{"formula": "potassium hexafluoromolybdate(III)", "sg": "Fm-3m", "xc": "r2SCAN+U", "dE_g/dP [meV/GPa]": 37.3, "computed dE_g/d ln V [eV]": -1.49, "computed derivative of the smallest direct gap with respect to ln V [eV]": -1.88, "slope of ln(magnetic moment) vs. ln(volume)": 0.02, "bulk modulus [GPa]": 39.9}
{"formula": "Y4Pt2Zn5", "sg": "P2/m", "xc": "r2SCAN", "unscreened plasma energy of the conduction electrons [eV]": 3.84, "minimum unscreened plasma energy over polarizations [eV]": 3.32, "first (lowest) plasmon energy [eV]": 12.97, "−Re(ε)/Im(ε) at a wavelength of 633 nm": 0.63, "solar-weighted absorptance of an optically thick sample [%]": 34, "visible light transmission (VLT) through a 10 nm film [%]": 35}
{"formula": "PaSmSe4", "sg": "C2/m", "xc": "r2SCAN+rVV10 shifted to the HSE06 gap", "remark": "4f levels left out", "computed excess of the optical onset over the energy gap [eV]": 0.35, "threshold energy for direct absorption of 10 per micrometer [eV]": 2.68, "direct absorption coefficient at 589 nm [per μm]": 0.30, "theoretical maximum power conversion efficiency of a 0.5 μm thick solar cell from direct absorption [%]": 15.7}
{"formula": "In3NiCa3Si2", "sg": "P-62m", "xc": "r2SCAN", "Ca 3d contribution to N(EF) in states per eV per Ca atom": 0.19, "Ni 3d contribution to N(EF) in states per eV per Ni atom": 0.18, "In 5s contribution to N(EF) in states per eV per In atom": 0.046, "In 5p contribution to N(EF) in states per eV per In atom": 0.26, "Si 3p contribution to N(EF) in states per eV per Si atom": 0.29}
{"formula": "TaTiAlO6", "sg": "P4_2nm", "xc": "r2SCAN", "dE_g/dP [meV/GPa]": 4.0, "computed dE_g/d ln V [eV]": -0.95, "computed derivative of the smallest direct gap with respect to ln V [eV]": -0.95, "bulk modulus [GPa]": 237}
{"formula": "C2H8N2", "sg": "P2_1/c", "xc": "r2SCAN+SOC", "valence-band spin splitting [meV]": 0.00, "valence-band spin-splitting coefficient α [eV Å]": 0.00, "conduction-band spin splitting Δc [meV]": 0.00, "linear spin-splitting coefficient of the conduction band [eV Å]": 0.00}
{"formula": "SrCuSn6", "sg": "P4/mmm", "xc": "r2SCAN", "Fermi-level density of states [per eV per atom]": 0.45}
{"formula": "C6H4BF3N2Se", "sg": "P-1", "xc": "r2SCAN+rVV10", "mean C Bader volume [Å³]": 10.3, "mean H Bader volume [Å³]": 6.1, "mean B Bader volume [Å³]": 1.1, "mean N Bader volume [Å³]": 13.3, "mean Se Bader volume [Å³]": 23.1, "mean F Bader volume [Å³]": 16.1}